## gaseous BMe2(OSiH3), name: dimethyl(siloxy)borane
ωB97M-V//ωB97X-D3(BJ) results
change in the cation's energy on relaxing from the neutral's geometry: -0.81 eV

## decomposition of chemisorbed or physisorbed CH3CHCH to surface-bound CH2CHCH and H on Al/Ir-terminated IrAl(110)
harmonic transition-state theory on optB88-vdW//rev-vdW-DF2 results
remark: the same calculation in rev-vdW-DF2 missed its lab check on barriers
log10 of the forward rate constant in s⁻¹ (200 °C): 3.5
log10 of the forward rate constant in s⁻¹ (300 °C): 5.2
log10 of the forward rate constant in s⁻¹ (400 °C): 6.4
log10 of the backward rate constant in s⁻¹ (300 °C, per site at unit coverages): 4.4

## reaction SiCl2N(C(CH3)(NCH3))(CH3)* → SiClN(C(CH3)(NCH3))(CH3)* + Cl* on Sc/Si-terminated ScSi(010) (axes c < a < b)
r2SCAN+rVV10//rev-vdW-DF2 results
remark: not checked against measurements; the program warned about an electronic state
reaction energy (each species adsorbed separately): -1.15 eV

## hydroxylated m-HfO2(-111) slab with 2.3 singly coordinated and 2.3 bridge-bonded OH groups per nm² of surface, C atom (bonded to 2 H, C and Si) of intact adsorbed (3-aminopropyl)triethoxysilane, surface coverage 0.76 nm⁻²
r2SCAN+rVV10 results
remark: partly dissociated, with a bond stretched by over 18%; a bond of the surface opens
bond length C-H: 1.10 Å
bond length C-C: 1.53 Å
bond length C-Si: 1.93 Å
height above the adsorbate-free surface's top heavy atom: 1.5 Å

## low-density SiO2 glass, one NH3 molecule, TS geometry at one supercell's bottleneck, ringed by 8 Si and 8 O atoms and centred 2.74 Å from the nearest atom of the empty host, with a closest H–O contact of 2.21 Å
r2SCAN+rVV10 results
remark: the glass is a bond-switching model; the top is approximate, as no saddle converged
harmonic wavenumber of the guest with the glass held still (7th highest mode): 300 cm-1
harmonic wavenumber of the guest with the glass held still (8th highest mode): 230 cm-1
harmonic wavenumber of the guest with the glass held still (9th highest mode): 210 cm-1
harmonic wavenumber of the guest with the glass held still (10th highest mode): 170 cm-1
harmonic wavenumber of the guest with the glass held still (11th highest mode): 100 cm-1

## bare Ru(0001) as against amorphous SiO2 with 4.1 × 10¹⁴ OH/cm², initial uptake of tetrakis(ethylmethylamido)hafnium after the inhibitor butanal (100 Pa; a full layer wherever it stays), gas-phase precursor at a pressure of 10 Pa
transition-state theory on rev-vdW-DF2//r2SCAN+rVV10 (no better than guessing on published processes) results
remark: this method missed its lab check on sticking probabilities; first steps on ideal surfaces, not a film's selectivity; one patch of a glass that a learned potential made; the slab has a lower form; this approach missed its lab check on selectivity; uptake on Ru(0001) may be too high; uptake on SiO2 may be too high
log10 of the uptake rate on Ru(0001) over that on SiO2 (150 °C): -17.5
log10 of the uptake rate on Ru(0001) over that on SiO2 (250 °C): -16.2
log10 of the uptake rate on Ru(0001) over that on SiO2 (350 °C): -15.3

## a-TiO2 slab with 4.1 surface OH per nm², reaction HfCp(NMe2)3 → Hf(C5H5)(NMe2)2* + NMe2* (HfCp(NMe2)3 = (cyclopentadienyl)tris(dimethylamido)hafnium), surface cell area 1.46 nm², p = 10 Pa
transition-state theory on r2SCAN+rVV10 results
remark: this method missed its lab check on sticking probabilities; a higher saddle may lie on the way; one patch of a glass that a learned potential made; the adsorbed molecule has a nearly broken bond; the product can fall back, so it assumes a further step that takes 1 s; with estimated vibrations
log10 of the net rate per site in s⁻¹, ignoring competing reactions (150 °C): 1.1
log10 of the net rate per site in s⁻¹, ignoring competing reactions (250 °C): -0.7
log10 of the net rate per site in s⁻¹, ignoring competing reactions (350 °C): -3.5
log10 of the net rate per site in s⁻¹, ignoring competing reactions (450 °C): -5.5

## HCl attack on a TaO(OH)2-OTaO(OH)2 cluster representing Ta2O5 with Ta–O bond rupture in aqueous medium, 3 extra explicit H2O, [preassociated etchant] = 1 M, via initial coordination of the entering group to the metal
LC-ωPBE-D3(BJ)/SMD//B3LYP-D4 results
remark: this method missed its lab check; rough, as its top isn't a saddle; the metal has fewer neighbors than in many solids, so may react far more easily than its film; the metal may hold too few waters; ωB97M-V's barriers on metals are below measured ones; forms with a further bridge, which can be much lower, were left out
Gibbs energy barrier at 25 °C (largest rise from the reactants or any minimum reached first): 35.7 kJ/mol
log10 of the Eyring rate per bond in s⁻¹ (25 °C, 1 mol/L of preassociated etchant): 6.5